First-principles data

[HSE06] SnGe₁₁ [Pm, no. 6]: electronic DOS in a window of about ±0.4 eV centered on the Fermi energy = 0.020 states/eV per atom
[PBEsol+DMFT] CrAg3S4 [I-42m]: largest paramagnetic-state d-shell local moment at long times = 1.098 μB, maximum instantaneous local moment of a d shell = 2.177 μB
[mBEEF] IrBiP [P21/c], (001) surface, 11.7 Å film (remark: doubtful: it includes the strain energy of another functional's geometry): surface energy per unit area = 1.17 J/m^2
[r²SCAN+D3(BJ)] BaZnO2 [Pna21], (110) surface, 9.6 Å film: CBM depth below vacuum = 0.93 eV
[SevenNet-l3i5+D3(BJ) (machine-learned potential)] Ca₂CdSb₂(001) slab [Pnma, no. 62], 8.7 Å film: surface energy per unit area = 0.69 J/m^2
[PBEsol] 1T-palladium diselenide(112̄0) slab, 3.8 Å film: electronic DOS in a window of about ±0.2 eV centered on the Fermi energy = 0.432 states/eV per atom
[r2SCAN] InAlS₃, Cl on the S site (Cl_S) (site 1 of 3) in a sheet, 1 in 24: unit cell dimension a = 3.779 Å, b-axis lattice constant = 6.221 Å, vertical distance between the top and bottom atoms = 7.210 Å, mean distance between the dopant and the closest atom = 2.205 Å, relative variation of the area per atom = 1.215 %
[HSE06] Hf₆FeSe₂ [P31m, no. 157], I on the Se site (I_Se), 1 in 6: electronic DOS in a window of about ±0.4 eV centered on the Fermi energy = 0.471 states/eV per atom
[HSE06] Ir₆Pt₄NiPd [P1̄, no. 2]: calculated band gap E_g = 0.00 eV
[HISS] Nb₂W₂Mo(010) slab [Fmm2, no. 42], 4.5 Å film: calculated band gap E_g = 0.00 eV
[rVV10] orthorhombic CuGeO3 [Pmma], Co substituting for Ge, 1 in 6 (remark: not the ground state; doubtful: two programs disagree under rVV10): net spin magnetisation per cell = 3 μB, max. atomic spin moment m_s = 2.572 μB
[PET-OMat-S (machine-learned potential)] CuInSeS [Cc, no. 9]: K_0 = 58 GPa
[r2SCAN] Hf₂PdH₂ [I4/mmm, no. 139], neutral Hf-site vacancy (V_Hf), 25-atom cell: average nearest-neighbor outward relaxation at the defect site = 0.032 Å, maximum host-atom displacement = 0.107 Å
[rev-vdW-DF2] Cs₂TcBr₄I₂(100) slab [I4/mmm, no. 139], 7.8 Å film: electronic DOS in a window of about ±0.2 eV centered on the Fermi energy = 1.584 states/eV per atom
[PBEsol] Ba2PtAl [R3m], (11-20) surface, 8.9 Å film: surface energy per unit area = 0.55 J/m^2
[r²SCAN+D3(BJ)] LaGeI [P-3m1], neutral Ge interstitial, 24-atom cell: electronic DOS in a window of about ±0.4 eV centered on the Fermi energy = 0.248 states/eV per atom
[PBEsol] Ca3PdZn8 [C2/m] (remark: doubtful: it relaxed to a cell whose proportions differ from the given one's by over 8%): K_0 = 70 GPa
[PBEsol] CuAg₃In₄Te₈ [Cm, no. 8]: cell volume per atom = 32.3 Å³ per atom
[r2SCAN] Sc₃Zn₂Ga [P4/mmm, no. 123]: electronic DOS in a window of about ±0.4 eV centered on the Fermi energy = 0.643 states/eV per atom
[revTPSS] Pt₃SeTe₅ [P31m, no. 157], neutral Te on the Pt site (Te_Pt), 27-atom cell, from the pure elements (remark: doubtful: it includes the strain energy of another functional's geometry): formation enthalpy = 1.64 eV
[PBEsol] In₂Sn₇(0001) slab [P3̄1m, no. 162], 8.6 Å film: surface energy per unit area = 0.41 J/m^2
[HISS] CuCdAlS₃(010) slab [Cm, no. 8], 3.8 Å film (remark: doubtful: it includes the strain energy of another functional's geometry): surface energy per unit area = 0.40 J/m^2
[MACE-MPA-0 (machine-learned potential)] YScGa₂O₆ [P3̄, no. 147]: K_0 = 164 GPa
[r²SCAN+D3(BJ)-ATM] Zn₆S₅Te(100) slab [C2, no. 5], 17.4 Å film: CBM depth below vacuum = 3.52 eV